Calculated properties

crystal, space group, case, functional, remark, result
4H-SiC, P63mc, "Cd on Si's site, 4H polytype, hexagonal (h) Si site, charge +1, 3 unpaired electrons, no free-carrier scattering, 1e20 defects/cm³", HSE06 (partly with r2SCAN force constants) + T-matrix and Boltzmann transport, "the same calculation in r2SCAN missed its lab check on dopants that give free carriers; leaves out scattering by the defect's spin or reorientation; from a small supercell, whose images affect the defect strongly", mean phonon-defect scattering rate from the mass change alone (2 THz) 0.82 ns⁻¹; mean phonon-defect scattering rate from the mass change alone (3 THz) 6.2 ns⁻¹; mean phonon-defect scattering rate from the mass change alone (4 THz) 40 ns⁻¹; mean phonon-defect scattering rate from the mass change alone (6 THz) 350 ns⁻¹; mean phonon-defect scattering rate from the mass change alone (8 THz) 82 ns⁻¹; mean phonon-defect scattering rate from the mass change alone (12 THz) 65 ns⁻¹
zinc-blende GeSi, F-43m, "Ir on Ge's site, ordered model, neutral, 1 unpaired electron, 1e20 defects/cm³", HSE06 (partly with r2SCAN force constants) + T-matrix and Boltzmann transport, "the same calculation in r2SCAN missed its lab check; leaves out scattering by the defect's spin or reorientation; from a small supercell, whose images affect the defect strongly; the real, disordered material conducts heat much less well", mean phonon-defect scattering rate from the mass change alone (0.5 THz) 0.027 ns⁻¹; mean phonon-defect scattering rate from the mass change alone (1 THz) 0.57 ns⁻¹; mean phonon-defect scattering rate from the mass change alone (1.5 THz) 5.3 ns⁻¹; mean phonon-defect scattering rate from the mass change alone (2 THz) 67 ns⁻¹; mean phonon-defect scattering rate from the mass change alone (3 THz) 57 ns⁻¹; mean phonon-defect scattering rate from the mass change alone (4 THz) 37 ns⁻¹
alpha-Ga2O3, R-3c, "Cl on O's site, charge +1, no free-carrier scattering, 1e20 defects/cm³", r2SCAN + T-matrix and Boltzmann transport, this method missed its lab check on dopants that give free carriers, mean phonon-defect scattering rate from the mass change alone (1.5 THz) 0.017 ns⁻¹; mean phonon-defect scattering rate from the mass change alone (2 THz) 0.055 ns⁻¹; mean phonon-defect scattering rate from the mass change alone (3 THz) 0.28 ns⁻¹; mean phonon-defect scattering rate from the mass change alone (4 THz) 0.74 ns⁻¹; mean phonon-defect scattering rate from the mass change alone (6 THz) 0.96 ns⁻¹; mean phonon-defect scattering rate from the mass change alone (8 THz) 10 ns⁻¹
ZnO, -, "Au at the Zn position (AuZn), charge +1, Au relaxed off the site, no free-carrier scattering, 1e20 defects/cm³", r2SCAN + T-matrix and Boltzmann transport, this method missed its lab check on dopants that give free carriers; sensitive to a small gap between the defect's levels, mean phonon-defect scattering rate from the mass change alone (1.5 THz) 10 ns⁻¹; mean phonon-defect scattering rate from the mass change alone (2 THz) 85 ns⁻¹; mean phonon-defect scattering rate from the mass change alone (3 THz) 29 ns⁻¹; mean phonon-defect scattering rate from the mass change alone (4 THz) 26 ns⁻¹
ZnInGaO4, R3m, "Ca on Zn's site, ordered model, neutral, 1e20 defects/cm³", r2SCAN + T-matrix and Boltzmann transport, "this method missed its lab check; the real, disordered material conducts heat much less well", mean phonon-defect scattering rate from the mass change alone (1.5 THz) 0.079 ns⁻¹; mean phonon-defect scattering rate from the mass change alone (4 THz) 11 ns⁻¹